Simulation summary

Compound  Space group  Case  Functional  Remark  Result  expt.
In₂ZnS₂Se₂  P1  -  r2SCAN+SOC  -  average electron effective mass 0.18 mₑ  -
RhAlBr6  C2  -  PET-OMat-S+D3(BJ) (machine-learned potential)  -  mean atomic volume 26.4 Å^3/atom  -
Zr2Pt2GaAl  P-6m2  -  PBEsol+SOC  -  near-Fermi-level density of states (DOS, window half-width ≈ 0.2 eV) 0.607 states/eV per atom  -
intermetallic Cu₃Sn₄  C2/m  -  HSE06 hybrid DFT  -  E_form 0.02 eV atom⁻¹  -
intermetallic LaTi₂Zn  P4mm  -  PET-OMat-S (machine-learned potential)  -  lowest ω_opt(Γ) (< 0 if imaginary) 82.97 1/cm  -
cesium rubidium lithium iodide (CsRbLi₃I₅)  Cm  -  r2SCAN meta-GGA  -  reciprocal of the direction-averaged inverse hole effective mass 1.029 mₑ; modulus of rigidity (Hill average) 6.54 GPa; Young's modulus E in the Hill approximation 16.68 GPa; maximum zone-centre vibrational frequency of the computational cell 302.6 1/cm; mixing energy relative to Cs₂Li₃I₅ and Rb₂Li₃I₅ in the C2/m structure 1.180 meV atom⁻¹; νH 0.275  -
PbSiS2Se2  C2  -  DFT (PBEsol)  doubtful: the gap is so narrow that the bands may be inverted  average electron effective mass 0.39 mₑ  -
antifluorite Mg2Sn  Fm-3m  -  DFT (PBEsol)  -  modulus of rigidity (Hill average) 29.02 GPa; Young's modulus E in the Hill approximation 71.47 GPa; elastic modulus C11 80.79 GPa; elastic modulus C12 26.09 GPa; elastic modulus C44 30.19 GPa; maximum zone-centre vibrational frequency of the computational cell 286.1 1/cm  shear modulus = 34.2 GPa (Voigt average from measured stiffnesses), C11 = 82 GPa, C12 = 20.8 GPa (300 K), C44 = 36.6 GPa
strontium aluminum niobium oxide (Sr₂AlNbO₆)  Fm3̄m  -  DFT (PBEsol)  -  mean atomic volume 11.7 Å^3/atom  -
SiGe  P6̄m2  +3.6% shear strain between [0001] and [11-20]  DFT (PBEsol)  -  E_strained − E_unstrained 4.020 meV atom⁻¹; τ 1.665 GPa  -
lead oxide (Pb₃O₄)  Pbam  -0.75% biaxial strain in the (100) plane  DFT (PBEsol)  -  lowest ω_opt(Γ) (< 0 if imaginary) 29.95 1/cm; ⟨ε∞⟩ 6.905; polarization-averaged long-wavelength refractive index 2.628  unstrained Pb3O4 (P42/mbc): refractive index = 2.42 (at 589 nm)
MgB2SeS3  Cm  -  DFT (PBEsol)  -  longitudinal wave speed cL in a polycrystal 4.799 km/s; transverse acoustic velocity vT in polycrystalline form 2.761 km/s; Debye temperature from elastic constants 351.4 K  -
barium strontium chloride (Ba₂SrCl₆)  P6̄2m  -  r2SCAN+D3(BJ)  -  E_form -3.00 eV atom⁻¹  -
barium strontium tantalum sulfide (Ba₃SrTa₂S₉)  P3̄m1  -  r2SCAN meta-GGA  doubtful  ⟨ε∞⟩ 6.870; polarization-averaged long-wavelength refractive index 2.621  -
SrCuGe3  I4mm  -  DFT-LDA  -  E_form -0.40 eV atom⁻¹  -
cadmium zinc selenide (Cd₃Zn₄Se₇)  R3m  -  SevenNet-l3i5 (machine-learned potential)  -  lowest ω_opt(Γ) (< 0 if imaginary) 20.47 1/cm  -